Computed values

Ba2Pt [R-3m], (11-20) surface, 6.8 Å film
functional: HSE06
density of states N(E) averaged over approximately EF ± 0.2 eV: 0.473 states/eV per atom

Li2BrI [I-42d, No. 122]
functional: PBEsol
softest optical mode frequency at q = 0 (negative if unstable): 48.33 1/cm
average high-frequency dielectric constant: 3.108
directionally averaged long-wavelength refractive index: 1.763
birefringence n∥ − n⊥ relative to the optic axis: 0.003

Y3Ga2Sn2 [C2/m, No. 12]
functional: HSE06
calculated bandgap energy: 0.00 eV

(100)-oriented CsAuClF2 surface [C2/m, No. 12], thickness t = 9.4 Å
functional: PBEsol
calculated Eg (direct): 1.099 eV

Mg8Ag2In [Imm2, No. 44]
functional: r²SCAN+D3(BJ)
formation energy from the elements: -0.10 eV atom⁻¹

(110)-oriented V3SiC surface [Cmcm, No. 63], thickness t = 5.8 Å
functional: r²SCAN+rVV10
density of states N(E) averaged over approximately EF ± 0.2 eV: 0.848 states/eV per atom

(110)-oriented CaYAuAg surface [F-43m, No. 216], thickness t = 5.0 Å
functional: vdW-DF-C09
density of states N(E) averaged over approximately EF ± 0.2 eV: 0.867 states/eV per atom

YScGa2N4 [P2/m, No. 10], neutral yttrium monovacancy, 32-atom supercell, elemental reference states
functional: PET-OMat-S+D3(BJ) (machine-learned potential)
formation energy E_f: 7.84 eV

RbHS [R3m, No. 160]
functional: HSE12s
calculated bandgap energy: 4.24 eV

CaLaPdCu [Amm2, No. 38], barium on the lanthanum site, 1 in every 6 substituted
functional: HSE06
remark: doubtful: it includes the strain energy of another functional's geometry
ΔE_sub: 0.66 eV

Sc2NS [P63/mmc], neutral N vacancy, 32-atom cell, from the pure elements
functional: TM
remark: doubtful: it includes the strain energy of another functional's geometry
formation energy E_f: 4.54 eV

(100)-oriented Ti5In2Bi surface [I4/mmm, No. 139], thickness t = 8.4 Å
functional: r2SCAN
vacuum work function: 4.08 eV